Calculations on CuS2 (space group Pnnm) with r2SCAN yield an ε2 at 3 eV excluding the intraband (Drude) term of 4.0 and an ε2 at 5 eV excluding the intraband (Drude) term of 4.3.
Calculations on CFeGaV (space group P-3m1) with r2SCAN yield a Drude plasma frequency of 1.96 eV, a vF,rms of 2.06 ×10⁵ m/s, a resistivity–mean free path product (ρλ) of 28.9 ×10⁻¹⁶ Ω m², a minimum plasma frequency of 1.16 eV, a largest principal value of ωp of 2.26 eV and a resistivity × MFP along the best axis of 22.1 ×10⁻¹⁶ Ω m².
Calculations on CuGa9Sc2 (space group P4/mmm) with r2SCAN yield a real part ε1 of the complex permittivity for 633 nm light of -24 and an imaginary part of the dielectric constant at a wavelength of 633 nm of 41.
Calculations on LaCu2In (space group Pmma) with r2SCAN yield a mean Bader basin volume V_Bader of La of 23.7 Å^3, a mean Bader basin volume V_Bader of Cu of 15.6 Å^3 and a mean Bader basin volume V_Bader of In of 27.9 Å^3.
With r2SCAN+U shifted to the HSE06 gap, we obtain for Ba7F34Fe7 (space group C2/m) a calculated absorption threshold measured from the band-gap energy of 1.89 eV, a direct-transition absorption onset at α = 10 × 10⁴ cm⁻¹ of 5.49 eV, an α at 589 nm (direct transitions only) of 0.00 per μm and an ideal solar cell efficiency η (thickness L = 0.5 μm, direct absorption) of 0.3 %.
With r2SCAN+rVV10, we obtain for Cl6Cs2SbTl (space group Fm-3m) a conduction-band effective mass of 0.36 m_e.
Calculations on Ge3La2PRh4 (space group P-4m2) with r2SCAN yield a wavelength of the reflectance dip of 600 nm and a reflectance at the local minimum of the reflection spectrum of 42 %.
Calculations on Au4GaGe (space group P4/mmm) with r2SCAN yield an ε2 at 0.5 eV excluding the intraband (Drude) term of 59, an ε2 at 0.75 eV excluding the intraband (Drude) term of 48, an ε2 at 1 eV excluding the intraband (Drude) term of 37, an ε2 at 1.25 eV excluding the intraband (Drude) term of 18, an ε2 at 1.5 eV excluding the intraband (Drude) term of 11 and an ε2 at 2 eV excluding the intraband (Drude) term of 6.2.
Calculations on AlFeO6Sr2 (space group P4/mmm) with r2SCAN+U yield a mean Bader basin volume V_Bader of Sr of 14.7 Å^3, a mean Bader basin volume V_Bader of Fe of 6.4 Å^3, a mean Bader basin volume V_Bader of Al of 3.2 Å^3 and a mean Bader basin volume V_Bader of O of 12.0 Å^3.
Calculations on Ga2Si2Sr (space group I4/mmm) with r2SCAN yield a partial DOS of Sr 4d states at EF per eV and Sr atom of 0.27, a partial DOS of Ga 4s states at EF per eV and Ga atom of 0.088, a partial DOS of Ga 4p states at EF per eV and Ga atom of 0.28 and a partial DOS of Si 3p states at EF per eV and Si atom of 0.16.
With r2SCAN, we obtain for Hf3NZn (space group C2/m) a n(Hf 5d) per atom summed over filled states of 3.0, a normalized first moment of the occupied Hf 5d projected density of states about EF of -2.39 eV, a n(Zn 3d) per atom summed over filled states of 9.9, a normalized first moment of the occupied Zn 3d projected density of states about EF of -7.45 eV, a n(N 2p) per atom summed over filled states of 4.1 and a normalized first moment of the occupied N 2p projected density of states about EF of -5.57 eV.
With r2SCAN, we obtain for CoMg3Y (space group P21/m) a mean atomic volume of 21.4 Å³ per atom.
With r2SCAN, we obtain for La2Sn7Y (space group Cmmm) a stiffness matrix element C11 of 104 GPa, a stiffness matrix element C12 of 37.7 GPa, a stiffness matrix element C13 of 50.7 GPa, a stiffness matrix element C22 of 79.4 GPa, a stiffness matrix element C23 of 40.6 GPa and a stiffness matrix element C33 of 89.6 GPa.
With r2SCAN, we obtain for PdPt3Sn4Sr2 (space group P-4m2) a mean net atomic charge of Sr from Bader analysis of 1.44 e, a mean net atomic charge of Pd from Bader analysis of -0.69 e, a mean net atomic charge of Pt from Bader analysis of -1.35 e and a mean net atomic charge of Sn from Bader analysis of 0.47 e.
With r2SCAN, we obtain for SrRh2As2 (space group P21/c) a Drude plasma frequency of 2.46 eV, a vF,rms of 3.81 ×10⁵ m/s, a resistivity–mean free path product (ρλ) of 33.3 ×10⁻¹⁶ Ω m², a minimum plasma frequency of 1.71 eV, a largest principal value of ωp of 3.50 eV and a resistivity × MFP along the best axis of 17.3 ×10⁻¹⁶ Ω m².
With HSE06, we obtain for AgF4Pd (space group I4/mcm) a max. abs. magnetic moment per Pd atom (within atomic spheres) of 0.61 Bohr magnetons.